Computed values

[r2SCAN+U] V3O7 (C2/c): compression modulus = 83 GPa
[DFT-r2SCAN] niobium nitride (Nb5N4) (P31m): volumetric mass density = 8.28 g/cm3, formation energy ΔEcp relative to the most competing phases = 49 meV per atom, atomization energy per atom = 6.90 eV per atom, total density of states (TDOS) at EF = 0.29 per eV per atom
[r2SCAN+rVV10] As4I2O12Sr3 (P-3): modulus of rigidity = 27 GPa, E = 68 GPa
[r2SCAN+rVV10] Cu2Sb (P4/nmm): volumetric mass density = 8.66 g/cm3, atomization energy per atom = 3.66 eV per atom, total density of states (TDOS) at EF = 0.264 per eV per atom [experimental value: density 8.339 g/cm³]
[r2SCAN+U+rVV10] C3CrO6 (Cmcm): largest atomic magnetic moment = 3.00 μB, saturation magnetization = 0.00 T, energy of the lowest non-ferromagnetic order relative to the ferromagnetic state = -25 meV per magnetic atom
[r2SCAN+U+rVV10] bismuth titanium oxide (BiTiO3) (P-1): volumetric mass density = 6.94 g/cm3, formation energy ΔEcp relative to the most competing phases = 72 meV per atom, total density of states (TDOS) at EF = 0.04 per eV per atom
[DFT-r2SCAN] manganese cobalt boride (MnCoB2) (Pmma): calculated VBM–CBM gap = 0.00 eV
[DFT-r2SCAN] magnesium gallium carbide (MgGa2C2) (P3): V/N = 14.9 Å3/atom